r2SCAN run on amorphous InGaZnO4 of low density (4.75 g/cm³), Ga atom (neighbours O at 1.82, 1.83, 1.85 and 1.88 Å; nearest metal Ga at 2.85 Å; 4.77 Å from the defect) at an O vacancy holding one H (charge 0; as H on metal; the missing O was bonded to 2 In and 1 Ga; nearest metals Ga at 1.7 Å, In at 2.7 Å, Zn at 3.3 Å, Ga at 3.3 Å and In at 3.4 Å) (remark: a learned potential made the glass) finished: net s spin on the atom (in its PAW sphere) = 0.003 electrons, net p spin on the atom (in its PAW sphere) = 0.002 electrons, net d spin on the atom (in its PAW sphere) = 0.001 electrons
r2SCAN run on amorphous Ga-Zn-O with Ga:Zn = 5:1, Ga atom (neighbours O at 1.81, 1.90 and 1.94 Å; nearest metal Ga at 3.06 Å; 1.97 Å from the defect) with the most spin in its sphere at an O vacancy (charge +1; the missing O was bonded to 3 Ga; nearest metals Ga at 1.6 Å, Ga at 2.0 Å, Ga at 2.1 Å, Zn at 3.1 Å and Ga at 3.1 Å) (remark: a learned potential made the glass; this form is never the stable one in HSE06) finished: net s spin on the atom (in its PAW sphere) = 0.163 electrons, net p spin on the atom (in its PAW sphere) = 0.121 electrons, net d spin on the atom (in its PAW sphere) = -0.001 electrons
HSE06 on r2SCAN geometries run on amorphous In-Zn oxide (In:Zn = 5:1), O atom (neighbours In at 2.03 Å (which has 5 O), In at 2.08 Å (6 O), In at 2.13 Å (6 O); H at 2.20 Å; 2.2 Å from the defect) at interstitial H (charge 0; as H on metal; nearest metals In at 2.0 Å, In at 2.1 Å, Zn at 3.1 Å, In at 3.2 Å and In at 3.5 Å) (remark: a learned potential made the glass; the structure isn't a minimum in HSE06; this form is never the stable one in HSE06) finished: net s spin on the atom (in its PAW sphere) = 0.007 electrons, net p spin on the atom (in its PAW sphere) = 0.178 electrons
HSE06 on r2SCAN geometries run on amorphous In-Zn oxide (In:Zn = 1:2), In atom (neighbours O at 2.08, 2.08, 2.09, 2.15 and 2.35 Å; nearest metal Zn at 3.10 Å; 4.42 Å from the defect) at an O vacancy (charge +1; the missing O was bonded to 4 In; nearest metals In at 1.9 Å, In at 2.1 Å, In at 2.5 Å, Zn at 2.9 Å and In at 2.9 Å) (remark: a learned potential made the glass; it may ionize in a larger cell; this form is never the stable one in HSE06) finished: net s spin on the atom (in its PAW sphere) = 0.002 electrons, net p spin on the atom (in its PAW sphere) = 0.000 electrons, net d spin on the atom (in its PAW sphere) = 0.000 electrons
LAK on r2SCAN geometries run on amorphous oxide with a metal composition of In:Ga:Zn = 3:1:1, Zn atom (neighbours O at 1.99, 2.01, 2.02 and 2.05 Å; nearest metal Zn at 3.13 Å; 2.4 Å from the defect) at interstitial H (charge 0; as H on metal; nearest metals In at 1.9 Å, Ga at 2.0 Å, Zn at 2.4 Å, In at 3.5 Å and Zn at 3.6 Å) (remark: a learned potential made the glass; the structure isn't a minimum in HSE06; this form is never the stable one in HSE06) finished: net s spin on the atom (in its PAW sphere) = -0.004 electrons, net p spin on the atom (in its PAW sphere) = -0.004 electrons, net d spin on the atom (in its PAW sphere) = 0.001 electrons
r2SCAN run on amorphous oxide with a metal composition of In:Ga:Zn = 3:2:1, O atom (neighbours Ga at 1.84 Å (which has 3 O), In at 2.05 Å (6 O), In at 2.28 Å (6 O); 3.01 Å from the defect) at an O vacancy (charge +1; the missing O was bonded to 2 In, 1 Ga and 1 Zn; nearest metals Ga at 2.0 Å, Zn at 2.5 Å, In at 2.7 Å, In at 3.1 Å and In at 3.6 Å) (remark: a learned potential made the glass; it may ionize in a larger cell; this form is never the stable one in HSE06) finished: net s spin on the atom (in its PAW sphere) = 0.007 electrons, net p spin on the atom (in its PAW sphere) = 0.036 electrons
LAK on r2SCAN geometries run on amorphous Ga-Zn-O with Ga:Zn = 1:5, Zn atom (neighbours O at 1.89, 1.89, 1.97 and 2.27 Å; nearest metal Zn at 2.52 Å; 2.69 Å from the defect) at an O vacancy (charge +1; the missing O was bonded to 1 Ga and 3 Zn; nearest metals Ga at 1.7 Å, Zn at 1.9 Å, Zn at 2.2 Å, Zn at 2.7 Å and Zn at 3.3 Å) (remark: a learned potential made the glass; the structure isn't a minimum in HSE06; this form is never the stable one in HSE06) finished: net s spin on the atom (in its PAW sphere) = -0.002 electrons, net p spin on the atom (in its PAW sphere) = -0.002 electrons, net d spin on the atom (in its PAW sphere) = 0.002 electrons
LAK on r2SCAN geometries run on amorphous Ga2O3 (a-Ga2O3), Ga atom (neighbours O at 1.86, 1.86 and 1.92 Å; nearest metal Ga at 2.76 Å; 2.95 Å from the defect) with the most spin in its sphere at an O vacancy holding one H (charge 0; as H on metal; the missing O was bonded to 3 Ga; nearest metals Ga at 1.9 Å, Ga at 2.0 Å, Ga at 3.0 Å, Ga at 3.0 Å and Ga at 3.0 Å) (remark: a learned potential made the glass; this form is never the stable one in HSE06) finished: net s spin on the atom (in its PAW sphere) = 0.179 electrons, net p spin on the atom (in its PAW sphere) = 0.118 electrons, net d spin on the atom (in its PAW sphere) = 0.004 electrons
r2SCAN run on amorphous In-Ga-Zn oxide (In:Ga:Zn = 1:4:1), Ga atom (neighbours O at 1.78, 1.81 and 1.87 Å; nearest metal Ga at 2.90 Å; 1.55 Å from the defect) at an O vacancy (charge +1; the missing O was bonded to 1 In and 2 Ga; nearest metals Ga at 1.5 Å, Ga at 1.8 Å, In at 2.2 Å, Ga at 3.4 Å and In at 3.4 Å) (remark: a learned potential made the glass; this form is never the stable one in HSE06) finished: net s spin on the atom (in its PAW sphere) = 0.042 electrons, net p spin on the atom (in its PAW sphere) = 0.073 electrons, net d spin on the atom (in its PAW sphere) = 0.019 electrons
LAK on r2SCAN geometries run on amorphous In-Ga oxide (In:Ga = 1:5), Ga atom (neighbours O at 1.78, 1.81 and 1.87 Å; nearest metal Ga at 2.80 Å; 1.93 Å from the defect) at an O vacancy (charge +1; the missing O was bonded to 3 Ga; nearest metals Ga at 1.7 Å, Ga at 1.9 Å, Ga at 2.3 Å, In at 3.5 Å and Ga at 3.7 Å) (remark: a learned potential made the glass; this form is never the stable one in HSE06) finished: net s spin on the atom (in its PAW sphere) = 0.030 electrons, net p spin on the atom (in its PAW sphere) = 0.061 electrons, net d spin on the atom (in its PAW sphere) = 0.018 electrons
r2SCAN run on amorphous oxide with a metal composition of In:Ga:Zn = 1:3:6, Zn atom (neighbours O at 1.90, 1.93, 1.99 and 2.06 Å; nearest metal Ga at 2.71 Å; 4.25 Å from the defect) at an O vacancy (charge +1; the missing O was bonded to 2 Ga and 2 Zn; nearest metals Ga at 1.9 Å, Zn at 2.4 Å, Zn at 2.4 Å, Ga at 2.7 Å and Ga at 3.5 Å) (remark: a learned potential made the glass; this form is never the stable one in HSE06) finished: net s spin on the atom (in its PAW sphere) = 0.001 electrons, net p spin on the atom (in its PAW sphere) = 0.002 electrons, net d spin on the atom (in its PAW sphere) = 0.002 electrons
r2SCAN run on amorphous oxide with a metal composition of In:Ga:Zn = 5:1:6, In atom (neighbours O at 2.05, 2.05 and 2.13 Å; nearest metal Zn at 3.32 Å; 1.98 Å from the defect) with the most spin in its sphere at an O vacancy (charge +1; the missing O was bonded to 2 In and 2 Zn; nearest metals In at 2.0 Å, Zn at 2.1 Å, In at 2.2 Å, Zn at 2.6 Å and Ga at 3.6 Å) (remark: a learned potential made the glass; this form is never the stable one in HSE06) finished: net s spin on the atom (in its PAW sphere) = 0.128 electrons, net p spin on the atom (in its PAW sphere) = 0.108 electrons, net d spin on the atom (in its PAW sphere) = -0.002 electrons
r2SCAN run on amorphous oxide with a metal composition of In:Ga:Zn = 4:2:3, In atom (neighbours O at 2.12, 2.19, 2.19, 2.23, 2.24 and 2.47 Å; nearest metal Zn at 3.09 Å; 4.97 Å from the defect) at an O vacancy (charge +1; the missing O was bonded to 3 In and 1 Zn; nearest metals Zn at 2.0 Å, In at 2.1 Å, In at 2.6 Å, In at 3.1 Å and Zn at 3.6 Å) (remark: a learned potential made the glass; it may ionize in a larger cell; this form is never the stable one in HSE06) finished: net s spin on the atom (in its PAW sphere) = 0.008 electrons, net p spin on the atom (in its PAW sphere) = 0.004 electrons, net d spin on the atom (in its PAW sphere) = 0.001 electrons
HSE06 on r2SCAN geometries run on amorphous In-Ga-Zn oxide (In:Ga:Zn = 1:2:1), In atom (neighbours O at 2.09, 2.11, 2.15, 2.17 and 2.34 Å; nearest metal Ga at 3.04 Å; 4.82 Å from the defect) at an O vacancy (charge +1; the missing O was bonded to 1 In, 1 Ga and 1 Zn; nearest metals Ga at 2.0 Å, Zn at 2.0 Å, In at 2.9 Å, Ga at 3.1 Å and Ga at 3.2 Å) (remark: a learned potential made the glass; this form is never the stable one in HSE06) finished: net s spin on the atom (in its PAW sphere) = 0.004 electrons, net p spin on the atom (in its PAW sphere) = 0.000 electrons, net d spin on the atom (in its PAW sphere) = 0.000 electrons